Computed values

According to HSE06 hybrid DFT, H interstitial near the a-SiO2/β-Ga2O3(010) interface (site in a-SiO2 at 0.6 Å from interface no. 2, bound to 1 O in the +1 state and to 1 Ga in the -1 state) (remark: one site in one model; a metastable level; this method missed its lab check) has a thermodynamic transition level ε(0/-1) relative to the β-Ga2O3 VBM of 1.75 eV, a transition level below conduction band of β-Ga2O3 (0/-1) of 2.44 eV, an E(0/-1) − EV, with EV of amorphous SiO2 of 1.51 eV and an E_CBM(a-SiO2) − ε(0/-1) of 5.97 eV.

According to HSE06 hybrid DFT, an oxygen vacancy (V_O) in the vicinity of the β-Ga2O3(-201)/amorphous Al2O3 interface (distance to interface 1 = 3.7 Å, in a-Al2O3, Al coordination number 3) (remark: one site in one model; a metastable level; this method missed its lab check) has a thermodynamic transition level ε(+1/0) relative to the β-Ga2O3 VBM of 4.08 eV, a transition level below conduction band of β-Ga2O3 (+1/0) of 0.11 eV, an E(+1/0) − EV, with EV of amorphous Al2O3 of 3.41 eV and an E_CBM(a-Al2O3) − ε(+1/0) of 2.03 eV.